DFT results

[r²SCAN] MgMnPt2 [I4/mmm, no. 139]: average Mg Bader charge = 1.63 e, average Mn Bader charge = 0.93 e, average Pt Bader charge = -1.28 e
[r²SCAN] Na2ZnBe2O4 [C2/m]: energy above the hull (EAH) = 64 meV per atom, crystal binding energy relative to isolated atoms = 4.63 eV atom⁻¹, ρ = 3.61 g/cc
[r²SCAN] W3NiB3 [Cmcm]: intensity reflection coefficient at 450 nm = 53 %, intensity reflection coefficient at 550 nm = 55 %, intensity reflection coefficient at 633 nm = 56 %, intensity reflection coefficient at 650 nm = 56 %
[r²SCAN] LiCdPaS4 [Imma, no. 74]: theoretical energy band gap = 1.56 eV
[r²SCAN+rVV10] BaNiSb [P2_13, no. 198]: electronic density of states N(E_F) with SO coupling = 0.47 per eV per atom
[r²SCAN] MnPd2Au3 [Fddd, no. 70]: 3d orbital population per Mn atom (occupied states) = 5.4, manganese 3d band centre (filled states only, Fermi level at zero) = -3.47 eV, 4d orbital population per Pd atom (occupied states) = 9.5, palladium 4d band centre (filled states only, Fermi level at zero) = -2.43 eV, 5d orbital population per Au atom (occupied states) = 9.7, gold 5d band centre (filled states only, Fermi level at zero) = -4.51 eV
[r²SCAN+rVV10] MgICl [C2/m, no. 12]: unsigned quadrupole coupling constant (QCC) of I = 63.1 MHz, I NQR frequency ν_NQR (highest line) = 16.7 MHz, electric field gradient V_zz at Cl = -3.75 ×10²¹ V/m², EFG asymmetry (Cl) = 0.55, unsigned quadrupole coupling constant (QCC) of Cl = 7.41 MHz, Cl NQR frequency ν_NQR (highest line) = 3.89 MHz
[r²SCAN+rVV10] Rb2SrGeCl6 [P2_1/c, no. 14]: electric field gradient V_zz at Rb = -1.62 ×10²¹ V/m², EFG asymmetry (Rb) = 0.33, unsigned quadrupole coupling constant (QCC) of Rb = 5.24 MHz, Rb NQR frequency ν_NQR (highest line) = 2.67 MHz, electric field gradient V_zz at Sr = 0.58 ×10²¹ V/m², EFG asymmetry (Sr) = 0.48
[r²SCAN] Ca6N3ICl2 [P-3m1, no. 164]: mean Bader basin volume V_Bader of Ca = 13.3 Å³, mean Bader basin volume V_Bader of N = 21.8 Å³, mean Bader basin volume V_Bader of I = 38.6 Å³, mean Bader basin volume V_Bader of Cl = 29.3 Å³
[r²SCAN] Zr5AgSb3 [P6_3/mcm, no. 193]: minimum zirconium–silver bond distance d_min = 2.84 Å, Zr–Zr nearest-neighbor distance = 2.94 Å, minimum zirconium–antimony bond distance d_min = 2.97 Å
[r²SCAN+rVV10] C14H9Cl3N2 [P-1, no. 2]: electron density-of-states effective mass = 11 m_0, N_c at 300 K = 9.3e+20 per cm³, energy separation between the two lowest conduction bands = 0.08 eV, effective hole mass = 7.4 m_0, m*_DOS,h = 8.5 m_0, valence band effective density of states N_v at 300 K = 6.2e+20 per cm³
[r²SCAN] LaRu2In2B [P4/mmm]: unsigned quadrupole coupling constant (QCC) of Ru = 75.0 MHz, Ru NQR frequency ν_NQR (highest line) = 21.9 MHz, electric field gradient V_zz at In = -1.87 ×10²¹ V/m², EFG asymmetry (In) = 0.00, unsigned quadrupole coupling constant (QCC) of In = 34.8 MHz, In NQR frequency ν_NQR (highest line) = 5.81 MHz